Simulation summary

compound	case	functional	remark	result
amorphous form of InGaZnO4	O atom (bonded to 2 In and 2 Zn; 3.84 Å from the defect) at an O vacancy (charge +2; the missing O was bonded to 1 In, 1 Ga and 2 Zn; nearest metals Zn at 2.2 Å, Zn at 2.4 Å, In at 2.4 Å, Ga at 3.0 Å and In at 3.6 Å)	r2SCAN	such values missed their lab check; a learned potential made the glass; includes a lasting rearrangement of the glass	C_Q(¹⁷O) 2.20 MHz; quadrupolar asymmetry 0.43
non-crystalline In–Ga–Zn oxide with [In]:[Ga]:[Zn] = 5:1:6	O atom (bonded to 3 In at 2.08 to 2.14 Å), quenched sample no. 3, free of defects	LAK on r²SCAN geometries	such values missed their lab check; a learned potential made the glass	C_Q(¹⁷O) 3.17 MHz
non-crystalline In–Ga–Zn oxide with [In]:[Ga]:[Zn] = 1:3:2	O atom (bonded to 1 In and 2 Ga at 1.85 to 2.15 Å), quenched sample no. 3, free of defects	HSE06 on r²SCAN geometries	such values missed their lab check; a learned potential made the glass	C_Q(¹⁷O) 4.66 MHz
amorphous indium gallium oxide with an atomic In:Ga ratio of 1:2	O atom (bonded to 1 In and 2 Ga; 2.55 Å from the defect) at interstitial H (charge -1; as H on metal; nearest metals Ga at 1.5 Å, In at 3.0 Å, In at 3.0 Å, Ga at 3.1 Å and Ga at 3.2 Å)	HSE06 on r²SCAN geometries	such values missed their lab check; a learned potential made the glass; usually not the lowest form at this charge	C_Q(¹⁷O) 5.29 MHz
amorphous gallium zinc oxide with an atomic Ga:Zn ratio of 5:1	O atom (neighbours Ga at 1.84 Å (which has 5 O), Ga at 1.84 Å (4 O), Ga at 2.07 Å (4 O); 2.46 Å from the defect) at an O vacancy holding one H (charge -1; as H on metal; the missing O was bonded to 3 Ga; nearest metals Ga at 1.5 Å, Ga at 1.7 Å, Ga at 1.9 Å, Ga at 3.3 Å and Ga at 3.5 Å)	LAK on r²SCAN geometries	such values missed their lab check; a learned potential made the glass; metals trap two of the electrons, and in HSE06 such forms are almost never as stable as charge +1	C_Q(¹⁷O) 4.96 MHz; quadrupolar asymmetry 0.76
non-crystalline In–Ga–Zn oxide with [In]:[Ga]:[Zn] = 3:1:2	O atom (bonded to 1 In, 1 Ga and 1 Zn; to 2 In and 1 Ga without the defect; 3.16 Å from the defect) at interstitial H (charge -1; as H on metal; nearest metals Ga at 1.6 Å, Zn at 2.1 Å, In at 3.1 Å, Zn at 3.2 Å and In at 3.3 Å)	HSE06 on r²SCAN geometries	such values missed their lab check; a learned potential made the glass; usually not the lowest form at this charge; includes a lasting rearrangement of the glass	C_Q(¹⁷O) -4.12 MHz
non-crystalline In–Ga–Zn oxide with [In]:[Ga]:[Zn] = 2:1:1	O atom (bonded to 2 In and 1 Zn at 1.84 to 2.16 Å), quenched sample no. 6, free of defects	r2SCAN	such values missed their lab check; a learned potential made the glass	C_Q(¹⁷O) 5.07 MHz; quadrupolar asymmetry 0.18
non-crystalline In–Ga–Zn oxide with [In]:[Ga]:[Zn] = 1:1:2	O atom (bonded to 2 In and 2 Zn at 2.01 to 2.12 Å), quenched sample no. 6, free of defects	LAK on r²SCAN geometries	such values missed their lab check; a learned potential made the glass	C_Q(¹⁷O) 1.94 MHz
amorphous indium zinc oxide with an atomic In:Zn ratio of 2:1	O atom (bonded to 2 In and 2 Zn at 1.96 to 2.24 Å), quenched sample no. 2, free of defects	r2SCAN	such values missed their lab check; a learned potential made the glass	C_Q(¹⁷O) -3.16 MHz; quadrupolar asymmetry 0.76
amorphous indium zinc oxide with an atomic In:Zn ratio of 1:2	O atom (bonded to 2 In and 2 Zn; 3.01 Å from the defect) at interstitial H (charge +1; as a hydroxyl; nearest metals Zn at 2.4 Å, Zn at 2.6 Å, Zn at 2.6 Å, Zn at 2.6 Å and Zn at 2.7 Å)	LAK on r²SCAN geometries	such values missed their lab check; a learned potential made the glass; the structure isn't a minimum in HSE06	C_Q(¹⁷O) -3.09 MHz
non-crystalline In–Ga–Zn oxide with [In]:[Ga]:[Zn] = 3:1:1	O atom (bonded to 2 In and 1 Ga; 2.97 Å from the defect) at an O vacancy holding two H (charge +2; as one H on metal and a hydroxyl; the missing O was bonded to 1 In and 3 Zn; nearest metals In at 2.0 Å, Zn at 2.1 Å, Zn at 2.3 Å, Zn at 2.8 Å and Zn at 3.1 Å)	HSE06 on r²SCAN geometries	such values missed their lab check; a learned potential made the glass	C_Q(¹⁷O) 3.37 MHz
non-crystalline In–Ga–Zn oxide with [In]:[Ga]:[Zn] = 1:1:4	O atom (bonded to 2 Ga and 1 Zn; 3.43 Å from the defect) at an O vacancy holding one H (charge -1; as H on metal; the missing O was bonded to 4 Zn; nearest metals Zn at 1.5 Å, Zn at 1.7 Å, In at 2.1 Å, Zn at 2.7 Å and Zn at 3.3 Å)	LAK on r²SCAN geometries	such values missed their lab check; a learned potential made the glass; it may ionize in a larger cell; metals trap two of the electrons, and in HSE06 such forms are almost never as stable as charge +1	C_Q(¹⁷O) 4.62 MHz
non-crystalline In–Ga–Zn oxide with [In]:[Ga]:[Zn] = 2:2:1	O atom (bonded to 4 In; 3.74 Å from the defect) at interstitial H (charge +1; as a hydroxyl; nearest metals Zn at 2.5 Å, Zn at 2.6 Å, Ga at 2.7 Å, In at 2.7 Å and In at 2.9 Å)	HSE06 on r²SCAN geometries	such values missed their lab check; a learned potential made the glass	C_Q(¹⁷O) -2.14 MHz
non-crystalline In–Ga–Zn oxide with [In]:[Ga]:[Zn] = 2:1:2	O atom (bonded to 2 In and 1 Zn; 2.85 Å from the defect) at an O vacancy holding one H (charge +1; as H on metal; the missing O was bonded to 3 In and 1 Zn; nearest metals Zn at 1.8 Å, In at 2.2 Å, In at 2.4 Å, In at 2.6 Å and In at 3.2 Å)	HSE06 on r²SCAN geometries	such values missed their lab check; a learned potential made the glass	C_Q(¹⁷O) -3.23 MHz
amorphous indium zinc oxide with an atomic In:Zn ratio of 1:3	O atom (bonded to 1 In and 3 Zn; 2.98 Å from the defect) at an O vacancy (charge 0; the missing O was bonded to 1 In and 3 Zn; nearest metals Zn at 1.7 Å, Zn at 1.9 Å, In at 2.2 Å, Zn at 2.4 Å and Zn at 3.1 Å)	LAK on r²SCAN geometries	such values missed their lab check; a learned potential made the glass; it may ionize in a larger cell; the sign means little, as η is near 1	C_Q(¹⁷O) -1.41 MHz
amorphous gallium zinc oxide with an atomic Ga:Zn ratio of 1:2	O atom (neighbours Ga at 1.82 Å (which has 4 O), Ga at 1.89 Å (4 O), Zn at 1.93 Å (4 O); 3.48 Å from the defect) at interstitial H (charge -1; as H on metal; nearest metals Zn at 1.7 Å, Zn at 1.7 Å, Zn at 2.8 Å, Ga at 2.8 Å and Zn at 3.1 Å)	HSE06 on r²SCAN geometries	such values missed their lab check; a learned potential made the glass; usually not the lowest form at this charge	C_Q(¹⁷O) 6.18 MHz; quadrupolar asymmetry 0.31